First-principles data

crystal	symmetry	system	functional	remark	surface energy [J/m2]
Ag4Cu	I4/m	(101) surface, 10.0 Å film	vdW-DF-C09	doubtful: it includes the strain energy of another functional's geometry	1.62
Ga3Al2As4Sb	Cm, No. 8	(010) facet, 4.1 Å thick film	DFT (PBEsol)	-	0.57
Li6NCl3	P-3m1, No. 164	(11-20) facet, 7.2 Å thick film	r2SCAN+D3(BJ)	doubtful: it includes the strain energy of another functional's geometry	0.65
Y6BiSe5	C2/m, No. 12	(010) facet, 18.4 Å thick film	DFT (LDA)	doubtful: it includes the strain energy of another functional's geometry	1.11
HfCo2B2	I4/mmm, No. 139	(100) facet, 6.8 Å thick film	DFT (r2SCAN)	-	3.51
Ti2V4W3	P-3m1	(0001) surface, 8.0 Å film	HSEsol	doubtful: it includes the strain energy of another functional's geometry	3.19
RbWCl6	R-3m, No. 166	(11-20) facet, 9.5 Å thick film	r2SCAN+SOC	doubtful: it includes the strain energy of another functional's geometry	0.05
YWN3	Pmc2_1, No. 26	(010) facet, 11.8 Å thick film	DFT (PBEsol)	-	1.05
ScMoO2	R-3m, No. 166	(11-20) facet, 9.1 Å thick film	hybrid DFT (HSE06)	doubtful: it includes the strain energy of another functional's geometry	0.20
MnCo5	P4/mmm, No. 123	(101) facet, 4.7 Å thick film	DFT (LDA)	doubtful: it includes the strain energy of another functional's geometry	3.77
SrCaF2	R-3m	(10-10) surface, 11.8 Å film	DFT (r2SCAN)	-	0.60
ZrCuAl	P-6m2, No. 187	(11-20) facet, 8.4 Å thick film	PET-MAD-S 1.6 (machine-learned potential)	-	1.92
delta-Al3Ni2	-	(11-20) facet, 8.0 Å thick film	DFT (LDA)	doubtful: it includes the strain energy of another functional's geometry	1.96
RbSb	P2_1/c, No. 14	(010) facet, 10.7 Å thick film	DFT (PBEsol)	-	0.33
Cd3Zn2S3Se2	Imm2, No. 44	(100) facet, 4.0 Å thick film	hybrid DFT (HSE06)	-	0.29
Sc4Ir3	R-3m, No. 166	(0001) facet, 7.3 Å thick film	r2SCAN+SOC	-	1.18